Simulation summary

When the point defect Zn_In in Zr5InPb3 (space group P6_3/mcm) (1 in 4) is calculated with DFT-HSE06, the substitutional energy is -0.23 eV.